DFT results

1. In2Al2GaAs5 (space group C2): PET-MAD-S 1.6 (machine-learned potential) Hill shear modulus 33.87 GPa, VRH Young's modulus 86.07 GPa, maximum zone-centre phonon frequency ω_max of the modelled cell 344.6 1/cm, enthalpy of mixing ΔH_mix from the C2 end members In2Ga3As5 and In2Al3As5 0.772 meV atom⁻¹
2. Co4Cu (space group Immm, no. 71): LDA unit cell dimension a 2.429 angstrom, b lattice parameter 3.448 angstrom, cell length c 12.15 angstrom, D_calc 9.765 g/cm³, average nearest-neighbour interatomic distance 2.391 angstrom, shortest interatomic distance d_min 2.382 angstrom
3. Ta2SeS3 (space group P3m1, no. 156): PBE+D3(BJ) ΔHf -1.06 eV per atom
4. NaAgP4Bi2Se12 (space group P1): PBE D_calc 4.776 g/cm³, average nearest-neighbour interatomic distance 2.341 angstrom, unit cell dimension a 7.100 angstrom, b lattice parameter 7.713 angstrom, cell length c 10.30 angstrom, mean nearest-neighbour (NN) distance of sodium for a coordination number of 6 3.250 angstrom
5. B2 AuMg, (110) face, t_film = 18.4 Å: PBE+D3(BJ) WF 4.13 eV
6. CaPb3I8 (space group P-3m1, no. 164), 2D sheet, 2 ML: HSE06@PBE theoretical energy gap 3.40 eV
7. In3GaSe4 (space group Pm, no. 6), 2D sheet, 2 ML: PBE0@PBE theoretical direct band gap 2.334 eV
8. CuAlI4 (space group C2/m), sheet, 2 layers: LDA theoretical direct band gap 0.772 eV
9. Pb4SSe2Te (space group Cm): rev-vdW-DF2 theoretical energy gap 0.59 eV
10. Mg2Zn4S3Se3 (space group P3m1, no. 156), gallium on the zinc site (Ga_Zn) (site 2 of 4), 1-in-12 replacement: r2SCAN unit cell dimension a 3.985 angstrom, cell length c 19.57 angstrom, mean dopant-site bond length (CN = 4) 2.536 angstrom, relative change in volume per atom 1.166 %
11. Fe6Co3PdNi2 (space group Cmmm), neutral Co vacancy (next to 8 Fe, 3 Ni and 1 Pd), 24-atom cell, from the pure elements: r2SCAN (remark: doubtful: it includes the strain energy of another functional's geometry) defect formation enthalpy ΔHf 1.56 eV
12. cubic potassium cadmium trifluoride: r2SCAN unit cell dimension a 4.399 angstrom, D_calc 4.068 g/cm³, average nearest-neighbour interatomic distance 2.382 angstrom, mean nearest-neighbour (NN) distance of cadmium for a coordination number of 6 2.199 angstrom